Calculated properties

PBEsol+SOC predicts that Sc3CoIn2 (space group P4/mmm) (at 10 GPa) (remark: doubtful) has a largest local magnetic moment (spin contribution) of 0.505 μ_B.
N12 gives CuCd2InS4 (space group Cm) a median of the energy distribution of optical transitions of 4.921 eV.
PBEsol+D3(BJ) predicts that SnSSe (space group Pbcm) has an E_form of -0.29 eV/atom.
HSE06 predicts that ZnTl3AsSe4 (space group P1) (-1% biaxial strain in the (001) plane) has a distance from Tl to its farthest first-shell neighbor of 2.719 angstrom and an εzz (z normal to the (001) plane) of 0.687 %.
HSE06 predicts that Au5Al (space group P4/mmm) (+1.6% biaxial strain in the (001) plane, other dimensions held) (remark: doubtful: it relaxed to a cell whose proportions differ from the given one's by over 8%) has an average DOS within approximately ±0.2 eV of the Fermi level of 0.241 states/eV per atom, a strain energy of 7.283 meV/atom and an average in-plane stress (tensile positive) of 4.183 GPa.
HISS predicts that Rh2Ga2Sn (space group P-3m1) has a frequency of the lowest Γ-point optical mode (negative values denote imaginary frequencies) of 103.3 cm⁻¹.
HSE06 gives CeV2 (space group P6/mmm) an average DOS within approximately ±0.2 eV of the Fermi level of 1.078 states/eV per atom and a mean Fermi speed of 3.371 10⁵ m/s.
WC gives Nb3MoN3 (space group Immm) (remark: doubtful: it includes the strain energy of another functional's geometry) an E_form of -1.19 eV/atom.